Simulation summary

| compound | space group | method | remark | total magnetic moment per atom [μB/atom] | lab value |
|---|---|---|---|---|---|
| olivine FePO4 | Pnma | r²SCAN+U | - | 0.00 | - |
| monoclinic Gd4C2I5 | C2/m | r²SCAN+rVV10 | the magnetic order is undecided | 0.00 | - |
| PrCo4B | P6/mmm | r2SCAN | 4f moments left out; the magnetic order is undecided | 0.73 | saturation moment per atom 0.85 μB (CeCo4B type) |
| tetragonal CePtCuGe2 | P4/nmm | r²SCAN+rVV10 | the magnetic order is undecided | 0.00 | - |
| monoclinic Li2SnSe3 | Cc | r²SCAN+rVV10 | - | 0.00 | - |
| hexagonal Ni2BiTe | P-6m2 | PBEsol | - | 0.00 | - |
| beta-Li2BeSiO4 | - | r2SCAN | - | 0.00 | - |
| C12TeF10 | P21 | r2SCAN | - | 0.00 | - |
| InAl2P3 | Cc | r²SCAN+rVV10 | - | 0.00 | - |
| KCrV2O7 | P2/c | r²SCAN+U | the magnetic order is undecided | 0.27 | - |
| CuPdSe2 | C2/m | r2SCAN | - | 0.00 | - |
| Ba3VO5 | I4/mcm | r²SCAN+U | the magnetic order is undecided | 0.00 | - |